Simulation summary

Calculations on the reaction Si-O + H2O → Si-OH + H-O of one molecule with one Si-O bond in borosilicate glass with a 4:15 molar ratio of boron to silicon (model composition Si30B8O72) (at one 1.62 Å bond picked for a low transition state, with the attacked Si bonded to 4 O, and the leaving O to 2 Si at an angle of 149° to the bond) with rev-vdW-DF2 on r2SCAN+rVV10 geometries (remark: barely checked against measurements; the glass is a bond-switching model; probably about 0.2 eV too low, to judge by coupled cluster on molecules) yield an energy of the activated complex relative to the free gas and the bare glass of 0.71 eV and an energy barrier relative to the most stable pre-reaction complex at the bond of 0.80 eV.

With r2SCAN+rVV10, we obtain for the reaction triazole → C2H2N3* + H* (by N-H scission; triazole = 1,2,4-triazole) on amorphous Al2O3 surface with an OH density of 7.2 nm⁻² (1.11 nm² cell) (remark: this method missed its lab check on barriers; one patch of a glass that a learned potential made; other bonds change too; the slab has a lower form) a ΔETS (vs. separated reactants) of -0.75 eV.

With rev-vdW-DF2 on r2SCAN+rVV10 geometries, we obtain for the reaction Al-O + H2O → Al-OH + H-O of one molecule with one Al-O bond in a-Zr2Al2O7 (at one 1.81 Å bond picked for a low transition state, with the attacked Al bonded to 5 O, and the leaving O to 1 Al and 2 Zr at angles of 101° and 125° to the bond) (remark: barely checked against measurements; a learned potential made the glass; other bonds change too; probably about 0.2 eV too low, to judge by coupled cluster on molecules; the search is unsure in glasses with a metal; the attacked bond doesn't fully break) an energy of the activated complex relative to the free gas and the bare glass of 0.39 eV and an energy barrier relative to the most stable pre-reaction complex at the bond of 0.17 eV.

Calculations on the reaction Si-Si + H2O → Si-OH + H-Si of one molecule with one Si-Si bond in a-Si:H (10% H, H12Si108 cell) (mean over 3 typical bonds) with r2SCAN on r2SCAN+rVV10 geometries (remark: barely checked against measurements; a learned potential made the glass; some cells of the glass have a lower form; probably about 0.2 eV too low, to judge by coupled cluster on molecules; many such bonds gave no path; at some sites a higher saddle may lie on the way) yield an energy of the activated complex relative to the free gas and the bare glass of 2.43 eV.

With HSE06-D3(BJ)//r2SCAN+rVV10, we obtain for the reaction O-[C4H12NSi]* + MoF6 → O-MoF5* + [C4H12NSi]F at a full inhibitor layer of bis(dimethylamino)dimethylsilane (bound by SiMe2(NMe2)2 + H* → SiC4H12N* + C2H7N; 2.1 per nm²) on amorphous SiO2 surface with an OH density of 4.1 nm⁻² (1.45 nm² cell) (remark: not checked against measurements; its electronic state is in doubt; one patch of a glass that a learned potential made; the slab has a lower form) a ΔETS (vs. separated reactants) of 1.79 eV, an ETS − EIS, with the adsorbed state as initial state (IS) of 2.30 eV and a reaction energy between isolated reactants and isolated products of 0.21 eV.

Calculations on the reaction [S]* + Ru(EtCp)2 → EtCp* + [S]Ru(EtCp) (Ru(EtCp)2 = bis(ethylcyclopentadienyl)ruthenium) at a full inhibitor layer of benzenethiol (bound by PhSH → C6H5* + S* + ½ H2; 1.9 per nm²) on bare Ru(0001) surface (1.57 nm² cell) with r2SCAN+rVV10 (remark: not checked against measurements; from a constrained structure, not a true saddle) yield a ΔETS (vs. separated reactants) of 1.93 eV and an ETS − EIS, with the adsorbed state as initial state (IS) of 2.84 eV.

With HSE06-D3(BJ)//r2SCAN+rVV10, we obtain for the reaction N-H* + Hf(NMe2)4 → N-Hf(NMe2)3* + HNMe2 (Hf(NMe2)4 = tetrakis(dimethylamido)hafnium) at a full inhibitor layer of acetic acid (bound by AcOH + NH2* → C2H3O2* + NH3; 4.3 per nm²), less one molecule per cell, on amorphous Si3N4 film surface with NH2 and NH site densities of 4.3 and 4.3 nm⁻², respectively (1.16 nm² cell) (remark: not checked against measurements; its edge-sharing tetrahedra may be unusually reactive; one patch of a glass that a learned potential made; the slab has a lower form) a ΔETS (vs. separated reactants) of 0.23 eV, an ETS − EIS, with the adsorbed state as initial state (IS) of 1.30 eV, a transition-state energy difference between the inhibited and uninhibited surfaces (inhibited − uninhibited, each at its best site) of 1.16 eV, a ΔE_rxn (separated reactants → adsorbed products) of -0.92 eV and a reaction energy between isolated reactants and isolated products of -0.92 eV.

With optB88-vdW//r2SCAN+rVV10, we obtain for the reaction HfCp(NMe2)3 → C11H22HfN3* + H* (by C-H scission; HfCp(NMe2)3 = (cyclopentadienyl)tris(dimethylamido)hafnium) at a full inhibitor layer of hexanethiol (bound by HexSH → C6H13S* + ½ H2; 6.1 per nm²), less one molecule per cell, on bare Cu(111) surface (1.48 nm² cell) (remark: not checked against measurements; a lower path may exist; a surface atom is drawn up, over an unknown barrier; from a constrained structure, not a true saddle) a ΔETS (vs. separated reactants) of 2.73 eV, an ETS − EIS, with the adsorbed state as initial state (IS) of 3.56 eV and a transition-state energy difference between the inhibited and uninhibited surfaces (inhibited − uninhibited, each at its best site) of 3.26 eV.

Calculations on the reaction MoO2Cl2 → MoO2Cl* + Cl* at a full inhibitor layer of acetylacetone (enol) (bound by Hacac → C5H7O2* + ½ H2; 3.4 per nm²), less one molecule per cell, on clean (100)-oriented TiN surface (1.78 nm² cell) with rev-vdW-DF2//r2SCAN+rVV10 (remark: not checked against measurements; its electronic state is in doubt; the top may be a constrained point on the way into the layer) yield a ΔETS (vs. separated reactants) of -0.62 eV and a transition-state energy difference between the inhibited and uninhibited surfaces (inhibited − uninhibited, each at its best site) of 2.63 eV.

With r2SCAN+rVV10, we obtain for the reaction O-H* + MoO2Cl2 → O-MoO2Cl* + HCl at a full inhibitor layer of butylphosphonic acid (bound by BuPO3H2 + OH* → PC4H10O3* + H2O; 3.4 per nm²) on amorphous TiO2 surface with an OH density of 4.1 nm⁻² (1.46 nm² cell) (remark: not checked against measurements; a higher saddle may lie on the way; an unconfirmed saddle; one patch of a glass that a learned potential made) a ΔETS (vs. separated reactants) of 2.23 eV, an ETS − EIS, with the adsorbed state as initial state (IS) of 2.94 eV and a transition-state energy difference between the inhibited and uninhibited surfaces (inhibited − uninhibited, each at its best site) of 3.10 eV.

With r2SCAN+rVV10, we obtain for the reaction Si-Si + HF → Si-F + H-Si of one molecule with one Si-Si bond in amorphous Si40C44H60 (SiC:H, [H] = 42 at.%) (at one 2.49 Å bond picked for a low product, with the attacked Si bonded to 1 H, 2 C and 1 Si, and the leaving Si to 3 C and 1 Si at angles of 98°, 107° and 135° to the bond) (remark: barely checked against measurements; the glass is a bond-switching model; probably about 0.2 eV too low, to judge by coupled cluster on molecules) an energy of the activated complex relative to the free gas and the bare glass of 1.59 eV and an energy barrier relative to the most stable pre-reaction complex at the bond of 1.96 eV.

Calculations on the reaction PH3(g) → PH2* + H* (dissociative adsorption) at the two atoms of one dimer (bare Si and bare Si) on clean Si(001)-2x1, one Sn in the nearest non-bonded like site of the top layer (2.36 nm² cell) with RPBE//r2SCAN+rVV10 (remark: r2SCAN+rVV10 missed its lab check on barriers) yield a relative energy of the transition state (zero = separated reactants) of 0.03 eV and a backward reaction barrier of 1.71 eV.

With rev-vdW-DF2//r2SCAN+rVV10, we obtain for the reaction WCl5 → WCl4* + Cl* (with one of the surface's O pulled off it and onto the W, so that the unit has no bond to the surface) on OH-covered Cu2O(100) (5.6 bridging OH per nm²), a model for native Cu oxide (1.43 nm² cell) (remark: r2SCAN+rVV10 missed its lab check on barriers; a lower path may exist) a ΔETS (vs. separated reactants) of -1.30 eV.

Calculations on the reaction Ru(EtCp)2 → Ru(EtCp)* + EtCp* (Ru(EtCp)2 = bis(ethylcyclopentadienyl)ruthenium) at a full inhibitor layer of butanal (bound by butanal → C4H7O* + ½ H2; 6.1 per nm²) on bare Co(0001) surface (1.47 nm² cell) with r2SCAN+rVV10 (remark: not checked against measurements; a structure isn't fully relaxed; a surface atom is drawn up, over an unknown barrier; the top may be a constrained point on the way into the layer) yield a ΔETS (vs. separated reactants) of 4.68 eV and a transition-state energy difference between the inhibited and uninhibited surfaces (inhibited − uninhibited, each at its best site) of 5.29 eV.

Calculations on the reaction O-H* + MoF6 → O-MoF5* + HF on 4H-SiC(0001), with one OH on each top Si atom (0.98 nm² cell) with r2SCAN+rVV10 (remark: this method missed its lab check on barriers; a higher saddle may lie on the way; on the hexagonally stacked one of this polytype's two terraces) yield a ΔETS (vs. separated reactants) of -0.14 eV.

With r2SCAN+rVV10, we obtain for the reaction P-O + H2 → P-H + H-O of one molecule with one P-O bond in BPSG dielectric containing three boron and two phosphorus atoms per 14 silicon atoms (represented by Si28B6P4O75) (mean over 3 typical bonds) (remark: barely checked against measurements; the glass is a bond-switching model; probably about 0.2 eV too low, to judge by coupled cluster on molecules; the H passes by way of another atom; at some sites a higher saddle may lie on the way) an energy of the activated complex relative to the free gas and the bare glass of 2.15 eV and an energy barrier relative to the most stable pre-reaction complex at the bond of 2.13 eV.